DFT results

cesium molybdenum fluoride (Cs2MoF5) (P4/mmm) by G0W0+BSE => binding energy of the first direct exciton 4.169 eV, first bright exciton energy EX 3.771 eV
Na2HI (P4/mmm) by HSE06+BSE => binding energy of the first direct exciton 0.561 eV, first bright exciton energy EX 3.369 eV, strong optical absorption onset E_onset at 10 μm⁻¹ 3.179 eV, reflectivity R(λ = 589 nm) 14.04 %, index of refraction n for 589 nm light 2.198